DFT results

Task: estimate the DFT (r2SCAN) result for iridium-193 Mössbauer spectra of rhombohedral SrNiIrZn in R3m, rhombohedral.
Answer: isomer shift against Ir metal (Ir) 0.86 mm/s

Task: estimate the DFT (r2SCAN) result for iridium-193 Mössbauer spectra of tetragonal Co2RhIr in P4mm, tetragonal.
Answer: isomer shift against Ir metal (Ir) 0.46 mm/s

Q: What does DFT (r2SCAN) give for iridium-193 Mössbauer spectra of orthorhombic Fe5Ir in Cmmm, orthorhombic?
A: The isomer shift against Ir metal (Ir) is 0.77 mm/s.

Task: estimate the DFT (r2SCAN) result for the 193Ir Mössbauer spectrum of BaRuIrP2 in I-4m2.
Answer: isomer shift against Ir metal (Ir) -0.28 mm/s

Q: What does DFT (r2SCAN) give for the 193Ir Mössbauer spectrum of NiIr in P4/mmm?
A: The isomer shift against Ir metal (Ir) is 0.61 mm/s.

Task: estimate the DFT (r2SCAN) result for iridium-193 Mössbauer spectra of orthorhombic LaIrAl in Pbcm, orthorhombic.
Answer: isomer shift against Ir metal (Ir) 1.42 mm/s

Q: What does DFT (r2SCAN) give for the 193Ir Mössbauer spectrum of CrIrF6 in R-3?
A: The isomer shift against Ir metal (Ir) is -3.24 mm/s.

Q: What does DFT (r2SCAN) give for iridium-193 Mössbauer spectra of cubic MgHfRhIr in F-43m, cubic?
A: The isomer shift against Ir metal (Ir) is 0.72 mm/s and the quadrupole splitting (Ir) is 0.00 mm/s.

Q: What does DFT (r2SCAN) give for iridium-193 Mössbauer spectra of orthorhombic Mg2Ir2B in Immm, orthorhombic?
A: The isomer shift against Ir metal (Ir) is 0.30 mm/s.

Task: estimate the DFT (r2SCAN) result for iridium-193 Mössbauer spectra of monoclinic La3Y2Ir2 in C2/m, monoclinic.
Answer: isomer shift against Ir metal (Ir) 2.84 mm/s

Task: estimate the DFT (r2SCAN) result for iridium-193 Mössbauer spectra of tetragonal Ni6IrPd in P4/mmm, tetragonal.
Answer: isomer shift against Ir metal (Ir) 0.77 mm/s

Q: What does DFT (r2SCAN) give for the 193Ir Mössbauer spectrum of VWCoIr in Pmmm?
A: The isomer shift against Ir metal (Ir) is 1.66 mm/s.

Task: estimate the DFT (r2SCAN) result for iridium-193 Mössbauer spectra of monoclinic CaGeIrO5 in C2/c, monoclinic.
Answer: isomer shift against Ir metal (Ir) -1.31 mm/s

Q: What does DFT (r2SCAN) give for the 193Ir Mössbauer spectrum of CuPdIrS4 in Imma?
A: The isomer shift against Ir metal (Ir) is -0.52 mm/s.

Q: What does DFT (r2SCAN) give for iridium-193 Mössbauer spectra of tetragonal Sc4IrBi2 in I4/mcm, tetragonal?
A: The isomer shift against Ir metal (Ir) is 2.11 mm/s.

Q: What does DFT (r2SCAN) give for iridium-193 Mössbauer spectra of triclinic Cu2NiIrO6 in P1, triclinic?
A: The isomer shift against Ir metal (Ir) is 0.20 mm/s.

Task: estimate the DFT (r2SCAN) result for iridium-193 Mössbauer spectra of orthorhombic Fe2IrSi in Immm, orthorhombic.
Answer: isomer shift against Ir metal (Ir) -0.11 mm/s

Q: What does DFT (r2SCAN) give for iridium-193 Mössbauer spectra of hexagonal IrZn15 in P-6m2, hexagonal?
A: The isomer shift against Ir metal (Ir) is -1.07 mm/s.

Task: estimate the DFT (r2SCAN) result for the 193Ir Mössbauer spectrum of AgIrO3 in P-1.
Answer: isomer shift against Ir metal (Ir) -0.35 mm/s

Q: What does DFT (r2SCAN) give for the 193Ir Mössbauer spectrum of NaMgIrH6 in P-43m?
A: The isomer shift against Ir metal (Ir) is 0.61 mm/s.

Task: estimate the DFT (r2SCAN) result for the 193Ir Mössbauer spectrum of Ti6Ru5Ir in Immm.
Answer: isomer shift against Ir metal (Ir) 1.50 mm/s

Q: What does DFT (r2SCAN) give for iridium-193 Mössbauer spectra of orthorhombic ZrNiRhIr in Pmmm, orthorhombic?
A: The isomer shift against Ir metal (Ir) is 1.02 mm/s.

Task: estimate the DFT (r2SCAN) result for iridium-193 Mössbauer spectra of monoclinic IrAu2Sn4 in C2/m, monoclinic.
Answer: isomer shift against Ir metal (Ir) -0.50 mm/s

Task: estimate the DFT (r2SCAN) result for iridium-193 Mössbauer spectra of rhombohedral Sc4Ir2Pt in R-3m, rhombohedral.
Answer: isomer shift against Ir metal (Ir) 2.33 mm/s